DFT results

Q: What does DFT-PBEsol give for HfMnAg in No. 107 (remark: without LO-TO splitting)?
A: The highest optical phonon frequency at Γ is 191 cm-1.